{"formula": "gas-phase ligand-exchange reaction Al(CH3)2Cl + Al(C2H5)3 → Al(C2H5)(CH3)Cl + Al(C2H5)2(CH3)", "xc": "collision theory for hard spheres 5 Å across", "remark": "not checked against measurements; no saddle was found, and the real rate may be far lower", "common logarithm of an upper bound on the second-order rate coefficient in cm³ molecule⁻¹ s⁻¹ at 100 °C in the infinite-pressure limit": -9.6, "common logarithm of an upper bound on the second-order rate coefficient in cm³ molecule⁻¹ s⁻¹ at 200 °C in the infinite-pressure limit": -9.5, "common logarithm of an upper bound on the second-order rate coefficient in cm³ molecule⁻¹ s⁻¹ at 300 °C in the infinite-pressure limit": -9.5, "common logarithm of an upper bound on the second-order rate coefficient in cm³ molecule⁻¹ s⁻¹ at 400 °C in the infinite-pressure limit": -9.5}
{"formula": "N on O's site in amorphous In-Zn oxide (In:Zn = 5:1)", "case": "Fermi level at the conduction band minimum, against ½N2 and ½O2", "xc": "DD-PBE0", "remark": "a learned potential made the glass; not checked against measurements, and a related check on crystals missed; a single hole may be bound too weakly", "σ(E_f) over sites, q = 0 [eV]": 0.24}
{"formula": "Si(100)-(2×1) slab fully H-capped at the dimers, one H per dimer atom", "case": "etch step H2O2(g) → H2O (near the surface, with no covalent bond to it) + O (on its neighbour Si and the site's own Si), with the surface's Si-Si (the named bond) parted (the first reaction of H2O2 near the Si-Si back bond of (*Si)2SiF2; once the site has reacted with 1 HF), 1.18 nm² surface cell", "xc": "RPBE//r²SCAN+rVV10", "remark": "not checked against measurements", "pre-reaction adsorption energy, negative for a bound state [eV]": 0.15, "reaction energy relative to the separated reactants [eV]": -4.52}
{"formula": "gas-phase reaction AlCl2(NEt2) → AlHCl2 + EtN=CHMe", "xc": "CCSD(T)//PBE0-D3(BJ)", "remark": "not checked against measurements", "ΔH_rxn at 298 K [kJ/mol]": 162.3}
{"formula": "cleavage of free TaH2F⁺ into TaHF and H with the charge retained on the H fragment", "xc": "ωB97M-V//ωB97X-D3(BJ)", "remark": "not checked against measurements; a ground state's spin is unsure", "reaction energy for dissociation at 0 K [eV]": 8.92}
{"formula": "amorphous Al2O3 surface bearing 7.2 OH groups per nm²", "case": "tetraisopropoxohafnium adsorbed, 2.22 nm² slab cell, gas phase at 10 Pa", "xc": "transition-state theory on ωB97M-V//r²SCAN+rVV10", "remark": "not checked against measurements; includes a surface proton's move; one patch of a glass that a learned potential made; the slab has a lower form", "base-10 logarithm of the equilibrium fractional coverage of the intact adsorbate at 250 °C, without reactions": 0.0}
{"formula": "surface decomposition of AlHCl* to AlH* + Cl* on the Al termination of θ-CuAl2(001)", "xc": "harmonic transition-state theory on RPBE//rev-vdW-DF2", "log10(k_1/s⁻¹), forward step, T = 200 °C": 6.7, "log10(k_1/s⁻¹), forward step, T = 300 °C": 7.7, "log10(k_1/s⁻¹), forward step, T = 400 °C": 8.4, "log10 of the backward rate constant in site⁻¹ s⁻¹ at 300 °C and unit coverages": 8.5}
{"formula": "one added water molecule (whole or as two hydroxyls) in amorphous In-Ga oxide (In:Ga = 1:1)", "case": "at a site beside a void where it rests at charge 0 as two hydroxyls, with O bonded to Ga at 1.86 Å, In at 2.14 Å, and O bonded to Ga at 2.01 Å, In at 2.41 Å, In at 2.60 Å", "xc": "HSE06", "remark": "a learned potential made the glass; not checked against measurements, and a related check on crystals missed; one site in one model", "energy change on splitting the molecule into two hydroxyl groups [eV]": -0.59}